DFT results

We ran r2SCAN meta-GGA on ScBi3S6 (R-3) and found that its bulk modulus K is 49 GPa.
We ran SCAN+rVV10 on Pb substituting for Cu in Cu2CoSnSe4 (I-42m) (1 in 8) (remark: doubtful: it includes the strain energy of another functional's geometry) and found that its substitutional energy is 1.17 eV.
We ran HSE06 hybrid DFT on the (10-10) surface of CaLa2Ag6 (P6/mmm, no. 191) (7.1 Å film) (remark: doubtful) and found that its density of electronic states g(E) within roughly 0.2 eV on either side of the Fermi level is 0.625 states/eV per atom.
We ran DFT (PBEsol) on the (11-20) surface of Ru2CoAl3 (P-3m1, no. 164) (10.4 Å film) and found that its electron work function is 4.80 eV.